Computed values

With HSE06, we obtain for N on C's site next to a vacancy of Si in 4H-SiC (P63mc) (4H polytype, charge 0, spin 3/2, on the hexagonal site of C and the quasi-cubic site of Si, about Cs symmetry, nucleus: Si with 4 C at 1.84 to 1.89 Å, 1.84 Å from the atom with the most spin, mean of 3 alike) (remark: a state with opposed spins is lower; not HSE06's ground state; the isotropic part lacks core polarization) a ²⁹Si Fermi contact term of 10.9 MHz and an A_dip(²⁹Si) (A∥ = A_iso + 2A_dip) of 0.14 MHz. Calculations on the reaction [C4H9S]* + Hf(NEtMe)4 → NEtMe* + [C4H9S]Hf(NEtMe)3 (Hf(NEtMe)4 = tetrakis(ethylmethylamido)hafnium) at a full inhibitor layer of butanethiol (bound by BuSH + OH* → C4H9S* + H2O; 3.3 per nm²) on amorphous HfO2 with 6.7×10¹⁴ OH/cm² (1.19 nm² cell, gas at 10 Pa) with transition-state theory on optB88-vdW//r2SCAN+rVV10 (remark: not checked against measurements; from a constrained structure, not a true saddle; one patch of a glass that a learned potential made; with estimated vibrations) yield a base-10 logarithm of the per-site net rate in s⁻¹ at 150 °C, assuming no competing reactions of -7.0, a base-10 logarithm of the per-site net rate in s⁻¹ at 250 °C, assuming no competing reactions of -7.1 and a base-10 logarithm of the per-site net rate in s⁻¹ at 350 °C, assuming no competing reactions of -7.1. With r2SCAN, we obtain for interstitial H at the (113) twin boundary in C54 TiSi2 (1.4 solute atoms per nm², with a the shortest axis and c the longest) (remark: not checked against measurements) a ΔE_seg, most stable site, referenced to the like site in bulk TiSi2 (negative for binding) of -0.60 eV. Calculations on H_i in a-In-Ga-Zn-O (In:Ga:Zn = 5:1:6) with HSE06 (remark: a learned potential made the glass; not checked against measurements; leaves out levels buried in the valence band; some of its traps are shallow in r2SCAN, and may ionise in a larger cell) yield a standard deviation over sites of the filled Kohn-Sham defect level (charge -1, as a hydroxyl beside two trapped electrons) of 0.31 eV. With PBE0-D3(BJ)//ωB97X-D3(BJ), we obtain for electron-impact ion-pair formation from gas-phase Ge(OH)2 yielding Ge(OH)⁺ and OH⁻ (remark: not checked against measurements) a thermodynamic threshold energy at 0 K of 9.74 eV. With LAK + Boltzmann transport with a constant mean free path, we obtain for BaPtCd2 (Cmcm) (r2SCAN structure, axes a < c < b) (remark: the same calculation in r2SCAN missed its lab check; a component's sign depends on the scattering that is assumed; so anisotropic that a polycrystal's value can lie far from the mean) a low-field ordinary Hall constant at 295 K for a field applied along the a direction (positive if hole-like) of 5.73 ×10⁻¹⁰ m³/C, a low-field ordinary Hall constant at 295 K for a field applied along the b direction (positive if hole-like) of 0.166 ×10⁻¹⁰ m³/C, a weak-field ordinary Hall constant at 295 K for a c-axis field (positive if hole-like) of -1.43 ×10⁻¹⁰ m³/C and a directionally averaged low-field Hall coefficient R0 at T = 295 K of 1.49 ×10⁻¹⁰ m³/C. Calculations on gaseous GaCl(OH) (name: chloro(hydroxo)gallium) with r2SCAN-D4//ωB97X-D3(BJ) (remark: not checked against measurements) yield a vertical IE of 9.14 eV, an IP_ad of 8.11 eV, a vertical first electron affinity of 1.87 eV, an electron affinity (adiabatic) of 2.54 eV and a vertical photodetachment energy of the anion of 3.17 eV. Calculations on an unsupported 6-cation-layer Hf0.5Zr0.5O2 (100) slab cleaved from the antipolar Pbca phase (indexed on a 10.0 × 5.2 × 5.1 Å cell, Hf and Zr in alternate planes, with 3 H2O taken up on each face per 27 Å² cell) with one-shot HSE06 on r2SCAN+rVV10 orbitals and geometries (remark: not checked against measurements; some molecules are loosely bound and turn easily; sensitive to the arrangement of H) yield an IP − IP_bare (each from the bulk valence band edge and averaged over both faces) of -0.66 eV. With rev-vdW-DF2, we obtain for the reaction SiH3* → SiH2* + H* on Si-terminated tetragonal WSi2(112) (remark: this method missed its lab check; no saddle, as the path falls straight to the products) a peak energy of the proposed reaction pathway with respect to the adsorbed reactant of 0.26 eV. With RPBE, we obtain for diffusion of the Al vacancy along the Σ9 (221)[1-10] symmetric tilt grain boundary in CsCl-type NiAl (remark: not checked against measurements) a migration barrier Em, [1-10] direction of 1.23 eV, a migration barrier Em, [11-4] direction of 1.47 eV, a minimum migration barrier over directions, relative to the bulk value of -0.41 eV and a migration barrier in the easiest direction minus the bulk's, plus the segregation energy of -0.68 eV. With CCSD(T)//ωB97X-D3(BJ), we obtain for vapor-phase Re(OH) splitting into one rhenium atom and OH (remark: not checked against measurements; includes a large, rough spin-orbit shift) a bond dissociation energy (BDE) at 0 K of 3.42 eV. Calculations on cyclo[CCCHCHCH] adsorbed on Mo/N-terminated β-Mo2N(001) with rev-vdW-DF2 yield a closest C(ads)–Mo(surf) contact of 2.10 angstrom, a longest C–C bond in the adsorbed species of 1.46 angstrom and an intra-adsorbate C–H bond length of 1.09 angstrom. With r2SCAN on r2SCAN+rVV10 geometries, we obtain for a substrate-free ZrO2 film with a thickness of 6 cation layers, cut parallel to the (001) plane of the polar Pca21 crystal (polar axis c, with 2 × (O replaced by 2 F) on each face per 27 Å² cell, faces named by its polarization as cut) (remark: not checked against measurements; the film left that phase as it relaxed, and what it became depends on the search; rough, as the bare film leaves this phase) a surface reaction energy for HF on the bare film, per O swapped for 2 F with H2O eliminated (negative if downhill) of -2.650 eV. With HSE06, we obtain for the Ta_Mo defect in 2H-molybdenum(IV) sulfide (with the pure elements as reservoirs) (remark: a hybrid suits this metal reservoir poorly; not checked against measurements) a defect formation energy at mid-gap of -1.31 eV, a favored charge state for the Fermi level at the gap center of -1 e, a defect formation energy of the 0 charge state for EF at the valence band edge of -0.71 eV and a defect formation energy of the -1 charge state for EF at the valence band edge of -0.59 eV. Calculations on HfO2 (polar orthorhombic Pca2₁) doped with Ca on 3.12% of the cation sublattice and charge-balanced by vacancies on 1.56% of O sites ((111) film at +3% biaxial strain, one quasi-random Hf31CaO63 cell, single domain, axis 1 the long one and 3 along the polarization as counted from fluorite) with r2SCAN+rVV10 (remark: not checked against measurements) yield an elastic stiffness constant C44 of 72 GPa, an elastic stiffness constant C55 of 45 GPa and an elastic stiffness constant C66 of 88 GPa. Calculations on the initial uptake of dicarbonyl(methylcyclopentadienyl)(nitrosyl)molybdenum after the inhibitor acetic acid (100 Pa; a full layer wherever it stays) on bare W(110) vs. amorphous Si3N4 (4.3 nm⁻² NH2, 4.3 nm⁻² NH) (precursor at 10 Pa) with transition-state theory on rev-vdW-DF2//r2SCAN+rVV10 (no better than guessing on published processes) (remark: this method missed its lab check on sticking probabilities; first steps on ideal surfaces, not a film's selectivity; one patch of a glass that a learned potential made; the slab has a lower form; this approach missed its lab check on selectivity; uptake on Si3N4 may be too high; uptake on W(110) is rough) yield a log10 of the relative uptake rate on W(110) versus Si3N4 at 150 °C of -5.3, a log10 of the relative uptake rate on W(110) versus Si3N4 at 250 °C of -4.9 and a log10 of the relative uptake rate on W(110) versus Si3N4 at 350 °C of -4.7. Calculations on the reaction AlMe3 → AlMe2* + Me* (dissociative adsorption) on bare α-Al2O3(0001) (1.37 nm² cell) with rev-vdW-DF2//r2SCAN+rVV10 (remark: not checked against measurements; the path is probably at a poor site) yield an energy of reaction from isolated reactants to product of -2.65 eV. With scalar-relativistic Hartree-Fock, we obtain for an isolated system of one neutral sulfur atom and one neutral calcium atom (lowest electronic state found, relative to the separate atoms) (remark: not checked against measurements) a pair interaction energy at an interatomic distance of 1.6 Å of 8.965 eV, a pair interaction energy at an interatomic distance of 1.8 Å of 3.050 eV and a pair interaction energy at an interatomic distance of 2 Å of 0.012 eV. With ωB97M-V without VV10//ωB97X-D3(BJ), we obtain for gaseous GaMe2(NH2) (name: amidodimethylgallium) (remark: not checked against measurements) an α_iso (static, electronic) of 9.61 Å³. Calculations on B2 AlIr with HSE06 (remark: not checked against measurements) yield a ρ₀λ figure of merit in the constant-mean-free-path approximation of 26.9 ×10⁻¹⁶ Ω m². Calculations on Sn substituting for Nb at a (11-20)-oriented 180° domain wall in R3c LiNbO3 (the Y wall, charge -1, defect at (0.5, 0.5, 0.5) of the non-polar parent's rhombohedral cell, one defect per 82 Å² of wall) with HSE06 on r2SCAN+rVV10 geometries (remark: not checked against measurements; uncorrected for its images' field, which can attract the wall) yield an E_bind (defect–wall, positive when attractive) of 0.166 eV and an absolute energy difference between the two domains of 0.005 eV. With ωB97X-D3(BJ), we obtain for the reactant complex of the gas-phase reaction CoCp(CO) + Si(OH)2(OSiH3)2 → CoH(OSi(OH)(OSiH3)2)Cp(CO) (triplet; second reactant: a molecular model of a geminal silanol; surface modeled: silica) a S − ΣS(free reactants) at 298 K, 1 bar of -192.2 J/(mol K), a Hirshfeld partial charge summed over the first reactant's atoms of -0.09 e and a total spin population on the atoms of the first reactant of 1.95. Calculations on *CH3 → *CH2 + *H on t-MoSi2(112) (tetragonal phase, Si-terminated) with r2SCAN+rVV10//rev-vdW-DF2 (remark: not checked against measurements) yield a reaction energy for separately adsorbed reactants and products of 0.42 eV. With ωB97M-V//ωB97X-D3(BJ), we obtain for the gas-phase dissociative electron attachment e⁻ + Si(O)MeCl → Si(O)Me + Cl⁻ (remark: not checked against measurements) a thermodynamic threshold energy at 0 K of 1.02 eV. With ωB97M-V//r2SCAN+rVV10, we obtain for the reaction O-H* + Ru(tmm)(CO)3 → O-Ru(CO)3(tmm·H)* (Ru(tmm)(CO)3 = tricarbonyl(trimethylenemethane)ruthenium) at a full inhibitor layer of pivalic acid (bound by tBuCOOH + OH* → C5H9O2* + H2O; 2.8 per nm²), less one molecule per cell, on amorphous SiO2 with 4.1 OH per nm² (1.45 nm² cell) (remark: not checked against measurements; one patch of a glass that a learned potential made; the slab has a lower form) a ΔE_rxn (separated reactants → adsorbed products) of -0.68 eV. Calculations on gaseous SiF3(NHMe) (name: trifluoro(methylamino)silane) with r2SCAN-D4//ωB97X-D3(BJ) (remark: not checked against measurements; the ion is at best metastable; a dipole-bound anion wouldn't show in this basis) yield an electron affinity (adiabatic) of -0.64 eV. Calculations on the Mo/TaN/Mo sandwich with bcc (110) metal and a 3-plane, Ta-terminated B1 TaN(111) interlayer (listed from the bottom up, matched at 6:5:6 surface cells, strained by up to 0.9%, each crystal's close-packed rows turned from the last one's by 19° then 19°) with PBEsol + Landauer transport (remark: the same calculation in r2SCAN missed its lab check on sharp joins of pure metals; an idealized interface) yield an ASR (area-specific resistance) of 1.57 fΩ m², an average reflection probability R of 65.8 % and a ballistic Landauer conductance per unit area of 0.4185 ×10¹⁵ S/m². With r2SCAN+rVV10, we obtain for one Xe atom in organosilicate glass (SiCOH) with 25% of the bridging O atoms replaced by CH2 (Si32C16O48H32 supercell) (at one cell's bottleneck, in a ring of 8 Si, 1 C and 7 O atoms, centred 1.81 Å from the nearest atom of the undisturbed glass, closest contact Xe to H 2.71 Å) (remark: not checked against measurements; the glass is a bond-switching model) a permeation activation energy EP (maximum along the most favorable pathway through the glass, measured from the free gas) of 1.18 eV, an ETS − E_min for diffusion (TS: highest point of the easiest path through the glass, min: lowest-energy site) of 1.50 eV and a ZPE correction to the permeation barrier of 0.01 eV. Calculations on the gas-phase reaction Rh(C5Me5)(chd) + NH3 → Rh(NH2)(chd) + C5Me5H (chd: 1,3-cyclohexadiene) with ωB97M-V//PBE0-D3(BJ) (remark: not checked against measurements; the saddle lies below the separated products; the barrier from the reactants' complex may be much higher) yield a single-step enthalpy of the transition state relative to separated reactants at 298 K of 190.0 kJ mol⁻¹, a single-step Gibbs energy of the transition state relative to separated reactants at 298 K and 1 bar of 238 kJ mol⁻¹, a single-step Gibbs energy of the transition state relative to separated reactants at 500 K and 1 bar of 271 kJ mol⁻¹ and a single-step Gibbs energy of the transition state relative to separated reactants at 700 K and 1 bar of 304 kJ mol⁻¹. Calculations on a bilayer of MoSSe (Se-Mo-S from the bottom) on WSe2 midway between AbA BaB and AbA CbC stacking (sites lettered from the bottom, anions in capitals, strained to a common lattice) with optB86b-vdW (remark: not checked against measurements) yield a potential step (top vacuum minus bottom vacuum) of -770.1 mV. With harmonic transition-state theory on RPBE//rev-vdW-DF2, we obtain for the reaction CH3CH2CH2CH* → CH3CH2CH2C* + H* on Ru(10-11) a log10 of the forward rate constant in s⁻¹ at 200 °C of 10.3, a log10 of the forward rate constant in s⁻¹ at 300 °C of 10.8, a log10 of the forward rate constant in s⁻¹ at 400 °C of 11.2 and a log₁₀(k_−1/s⁻¹), reverse step, per site with θ = 1 for each reacting adsorbate, T = 300 °C of 3.8. With harmonic transition-state theory on RPBE//rev-vdW-DF2, we obtain for the reaction CH3CH2CH2CH3* → CH3CH2CH2CH2* + H* on Ru/Si-terminated CsCl-type RuSi(110) (remark: the reactant is unbound in this method, so this means little) a log10 of the forward rate constant in s⁻¹ at 200 °C of -0.6, a log10 of the forward rate constant in s⁻¹ at 300 °C of 1.6 and a log10 of the forward rate constant in s⁻¹ at 400 °C of 3.2.